- Al substituting for Si in a stack of amorphous SiO₂ sandwiched between W(110) electrodes, with 1.8 nm⁻² of excess O, in amorphous SiO₂, 9.5 Å from the outermost electrode layer at interface 1, site with 4 O nearest neighbours, areal density 8.8×10¹³ cm⁻²: LAK (remark: one site in one model) charge state adopted at the electrode's Fermi energy -1 e
- interstitial H in a stack of amorphous Al2O3 between Ru(0001) electrodes, 9.0 Å from the electrode's outer plane at interface 2, in the amorphous Al2O3, 10.5×10¹³ per cm²: LAK (remark: one site in one model; the charge is unsure) charge state adopted at the electrode's Fermi energy 1 e
- substitutional N at the O site in an amorphous Al₂O₃ stack between Mo(110) electrodes with 6.2 extra O/nm², in amorphous Al₂O₃, 5.2 Å from the outermost electrode layer at interface 1, site with 3 Al nearest neighbours, areal density 8.9×10¹³ cm⁻²: LAK (remark: one site in one model) charge state adopted at the electrode's Fermi energy -1 e, defect-to-electrode electron transfer (Bader charge analysis) -0.48, Q_Bader(N) -2.44 e
- O vacancy in TiN(001)/a-Al₂O₃/TiN(001), in amorphous Al₂O₃, 6.8 Å from the outermost electrode layer at interface 2, site with 3 Al nearest neighbours, areal density 8.6×10¹³ cm⁻²: HSE (remark: one site in one model) charge state adopted at the electrode's Fermi energy 0.00 e, defect-to-electrode electron transfer (Bader charge analysis) 0.00, shortest cross-vacancy Al-Al distance 2.50 Å
- H on O's site in a stack of monoclinic HfO₂(010) between TiN(001) electrodes with 3.7 more O per nm², in monoclinic HfO₂, 10.0 Å from the outermost electrode layer at interface 1, site with 3 Hf nearest neighbours, areal density 9.4×10¹³ cm⁻²: HSE (remark: one site in one model) charge state adopted at the electrode's Fermi energy 1 e, defect-to-electrode electron transfer (Bader charge analysis) 0.58, H–Hf bond length, the shortest bond of the H atom 2.12 Å, Q_Bader(H) -0.64 e
- substitutional fluorine at the oxygen site in a monoclinic HfO₂(010) capacitor with two W(110) electrodes and 5.6 extra oxygen atoms per nm², in monoclinic HfO₂, 9.9 Å from the outermost electrode layer at interface 1, site with 3 Hf nearest neighbours, areal density 9.4×10¹³ cm⁻²: HSE (remark: one site in one model) charge state adopted at the electrode's Fermi energy 1 e, defect-to-electrode electron transfer (Bader charge analysis) 0.39, F–Hf bond length, the shortest bond of the F atom 2.15 Å, Q_Bader(F) -0.82 e
- interstitial O in a stack of amorphous Al₂O₃ between W(110) electrodes with 6.2 more O per nm², 8.6 Å from the outermost electrode plane at interface 1, in a-Al₂O₃, 8.8×10¹³ cm⁻²: r²SCAN (remark: one site in one model) charge state adopted at the electrode's Fermi energy -2 e, defect-to-electrode electron transfer (Bader charge analysis) -0.94, Q_Bader(O) -1.70 e, O–Al bond length, the shortest bond of the O atom 1.77 Å
- oxygen vacancy in Pt(111)/amorphous Al₂O₃/Pt(111) capacitor stack, in amorphous Al₂O₃, 5.6 Å from the outermost electrode layer at interface 1, site with 4 Al nearest neighbours, areal density 9.9×10¹³ cm⁻²: LAK (remark: one site in one model; the defect moves or rebonds away from this site; only metastable here; run without spin) charge state adopted at the electrode's Fermi energy 2 e, defect-to-electrode electron transfer (Bader charge analysis) 0.93
- Hf-site Al in O-enriched Mo(110)/m-HfO₂(010)/Mo(110) (+5.6 O/nm²), in monoclinic HfO₂, 8.0 Å from the outermost electrode layer at interface 1, site with 7 O nearest neighbours, areal density 9.4×10¹³ cm⁻²: HSE (remark: one site in one model) charge state adopted at the electrode's Fermi energy -1 e, defect-to-electrode electron transfer (Bader charge analysis) -0.39, Al–O bond length, the shortest bond of the Al atom 1.85 Å, Q_Bader(Al) 2.59 e
- lanthanum on zirconium's site in a stack of monoclinic ZrO₂(010) sandwiched between TiN(001) electrodes, in monoclinic ZrO₂, 10.7 Å from the outermost electrode layer at interface 2, site with 7 O nearest neighbours, areal density 9.2×10¹³ cm⁻²: LAK (remark: one site in one model) charge state adopted at the electrode's Fermi energy -1 e, defect-to-electrode electron transfer (Bader charge analysis) -0.38, Q_Bader(La) 2.17 e
- oxygen vacancy in Pt(111)/amorphous SiO₂/Pt(111) capacitor stack, in amorphous SiO₂, 8.5 Å from the outermost electrode layer at interface 1, site with 2 Si nearest neighbours, areal density 9.9×10¹³ cm⁻²: r²SCAN (remark: one site in one model) charge state adopted at the electrode's Fermi energy 0.00 e, defect-to-electrode electron transfer (Bader charge analysis) -0.05, shortest cross-vacancy Si-Si distance 2.38 Å
- N on O's site in a stack of monoclinic HfO2(001) between Ti3AlC(001) electrodes, 8.7 Å from the electrode's outer plane at interface 1, in the monoclinic HfO2, at a site bonded to 3 Hf, 7.5×10¹³ per cm²: HSE (remark: one site in one model; run without spin) charge state adopted at the electrode's Fermi energy -1 e, defect-to-electrode electron transfer (Bader charge analysis) -0.13, N–Hf bond length, the shortest bond of the N atom 1.98 Å, Q_Bader(N) -1.71 e